Simulation summary

| Formula | Space group | Functional | Remark | Largest spin moment on one atom [μB] |
|---|---|---|---|---|
| MnCl2 | P-3m1, No. 164 | MS2 | not the ground state | 4.510 |
| Ba4NbV6O16 | I-43m, No. 217 | r²SCAN | - | 1.720 |